DFT results

1. underdense amorphous InGaZnO₄ of density 5.24 g/cm³, O atom (bonded to 2 Ga and 1 Zn; 3.60 Å from the defect) at interstitial H (charge -1; as H on metal; nearest metals Ga at 1.6 Å, Ga at 2.5 Å, In at 2.7 Å, Ga at 3.2 Å and Ga at 3.8 Å): r²SCAN (remark: not checked against measurements; a learned potential made the glass; usually not the lowest form at this charge; without the cell's charged background, about 0.2 eV higher per unit of positive charge; with the core hole its sign may differ) initial-state O 1s binding-energy shift (relative to its element's mean in the defect-free film) -0.55 eV, initial-state O 1s binding-energy shift (relative to the same atom without the defect) 0.00 eV